| Formula | Symmetry | System | Method | Remark | Highest-frequency Γ mode without LO–TO splitting [cm-1] |
|---|---|---|---|---|---|
| BiAgF4 | R-3m | - | PBE+D3 | without LO-TO splitting | 401 |
| Al2AsSb | P3m1 | on the lattice of Ga2AsSb | SevenNet-0 (machine-learned potential) | without LO-TO splitting | 310 |
| AuPt3 | Pm-3m | - | r²SCAN | without LO-TO splitting | 180 |
| W2ScNaO8 | I-4 | - | PET-MAD-S 1.6 (machine-learned potential) | without LO-TO splitting | 928 |
| ordered K0.4Na0.6Br | I4/mmm | - | GGA-PBEsol | without LO-TO splitting | 190 |
| WNi2CoO6 | R3 | - | SevenNet-l3i5 (machine-learned potential) | without LO-TO splitting | 730 |
| Ga2TeSe | Fmmm | - | PET-OMAD-S (machine-learned potential) | without LO-TO splitting | 249 |
| AlGaNAs | P3m1 | ε_biax = +1% in the (0001) plane | SevenNet-0 (machine-learned potential) | without LO-TO splitting | 603 |